Computed values

crystal  space group  system  theory  remark  result
Ga6Te3Se2S  -  sheet  PET-OMat-S (machine-learned potential)  -  highest phonon frequency at q = 0 for the cell used in the calculation 284.4 cm^-1
fergusonite YNbO4  C2/c  neutral Y vacancy, 24-atom cell  GGA-PBEsol  -  total spin moment m$_{s}$ of the cell 2.999 μ_B; largest atomic spin magnetic moment 0.534 μ_B
zinc blende GaSb(110)  F-43m  4.3 Å film  GGA-PBE  doubtful: it includes the strain energy of another functional's geometry  surface energy 0.38 J/m2
hexagonal Li$_{11}$Mg  P-6m2  -  rSCAN  -  DOS within ~0.4 eV of E$_{F}$ 0.411 states/eV per atom
In4GaAs4Sb  Cm  -  HSE  -  theoretical largest spacing between adjacent energy levels near the Fermi level 0.386 eV; theoretical gap between the highest occupied and lowest unoccupied levels 0.386 eV
monoclinic YAl$_{3}$P$_{4}$  Cm  -  vdW-DF-C09  -  ΔH$_{f}$ -0.62 eV atom⁻¹
tetragonal Ga$_{2}$SbBi(110)  I-42d  8.9 Å film  GGA-PBE  -  surface energy 0.38 J/m2
2H-NbS2  P63/mmc  sheet, 1 layer  rSCAN  -  WF 6.24 eV
WMoSeTe3  Cm  neutral Te vacancy (site 6 of 6), 24-atom cell  PBE0  doubtful  total spin moment m$_{s}$ of the cell 0.500 μ_B; largest atomic spin magnetic moment 0.383 μ_B
Hf$_{2}$ZrS$_{3}$Se$_{3}$  -  neutral Zr on the Hf site ($\mathrm{Zr_{Hf}}$) (next to 2 S and 4 Se) in a sheet, 27-atom cell  GGA-PBEsol  -  EA 5.16 eV
monoclinic ordered Si$_{0.25}$Ge$_{0.75}$O$_{2}$  C2  -  GGA-PBE  -  highest phonon frequency at q = 0 for the cell used in the calculation 1028 cm^-1; energy of mixing ΔE$_{mix}$ (reference states: GeO$_{2}$ and SiO$_{2}$, both in space group P41212) 7.843 meV per atom
rhombohedral Li$_{8}$PbO$_{6}$  R-3  neutral O-site vacancy ($\mathrm{V_{O}}$), 30-atom cell  SCAN  -  theoretical largest spacing between adjacent energy levels near the Fermi level 1.717 eV; theoretical gap between the highest occupied and lowest unoccupied levels 1.717 eV